DFT results

1. Rh2CrSn (I4/mmm): r²SCAN mean Bader basin volume V_Bader of Rh 17.3 Å^3, mean Bader basin volume V_Bader of Cr 10.6 Å^3, mean Bader basin volume V_Bader of Sn 15.4 Å^3
2. Y4SnBiSe2 (P2/m): r2SCAN+rVV10 single-crystal elastic constant C44 54.5 GPa, single-crystal elastic constant C55 55.3 GPa, single-crystal elastic constant C66 45.8 GPa, single-crystal elastic constant C15 -19.6 GPa, single-crystal elastic constant C25 17.8 GPa, single-crystal elastic constant C35 4.0 GPa
3. TaH6C2O2Br3 (P-1): r2SCAN+rVV10 average partial charge on tantalum by Bader partitioning 2.66 e, average partial charge on hydrogen by Bader partitioning 0.07 e, average partial charge on carbon by Bader partitioning 0.41 e, average partial charge on oxygen by Bader partitioning -1.16 e, average partial charge on bromine by Bader partitioning -0.53 e
4. NaLiMoF6 (C2/c): r2SCAN+U size of the Li NMR quadrupolar coupling C_Q 0.068 MHz, highest ν_NQR(Li) 0.038 MHz, EFG tensor eigenvalue V_zz for Mo -16.0 ×10²¹ V/m², quadrupole asymmetry parameter for molybdenum 0.23, size of the Mo NMR quadrupolar coupling C_Q 8.51 MHz, highest ν_NQR(Mo) 2.53 MHz